## Cl1 Cu1 O2 Pb1 (space group #63)
r²SCAN results
electron effective mass: 3.10 mₑ